## H-covered Si(001)-2×1, strained by +3.0% in its plane, reaction H* + H* → H2(g) (recombinative desorption) with one atom from each of two neighbouring top atoms that aren't dimerised (SiH-H and SiH-H), surface cell area 2.51 nm²
transition-state theory on ωB97M-V//r2SCAN+rVV10 results
remark: r2SCAN+rVV10 missed its lab check on barriers; a lower path may exist
lg(k/s⁻¹) at 400 °C: -7.6
lg(k/s⁻¹) at 600 °C: -2.3
lg(k/s⁻¹) at 800 °C: 1.0
lg(k/s⁻¹) at 1000 °C: 3.3

## otherwise H-terminated Si(001)-(2×1), reaction Ge2H6(g) → Ge2H5* + H* (dissociative adsorption) at the two atoms of one dimer (bare Ge and bare Ge), surface cell area 2.36 nm²
transition-state theory on ωB97M-V//r2SCAN+rVV10 results
remark: r2SCAN+rVV10 missed its lab check on barriers
log10 k (s⁻¹) for barrier crossing from the adsorbed state, 800 °C: 9.1
log10 k (s⁻¹) for barrier crossing from the adsorbed state, 1000 °C: 9.6

## a-SiO2 with 4.1 OH/nm², reaction O-H* + O-AlCl2* → (O)2AlCl* + HCl (later ligand exchange; following O-H* + AlCl3 → O-AlCl2* + HCl; the grafted Al is bonded to one O and one OH of the surface), surface cell area 1.45 nm²
transition-state theory on HSE06-D3(BJ)//r2SCAN+rVV10 results
remark: r2SCAN+rVV10 missed its lab check on barriers; one patch of a glass that a learned potential made; the products lie above the transition state
lg(k/s⁻¹) at 100 °C: -4.2
lg(k/s⁻¹) at 200 °C: -0.5
lg(k/s⁻¹) at 300 °C: 1.9
lg(k/s⁻¹) at 400 °C: 3.6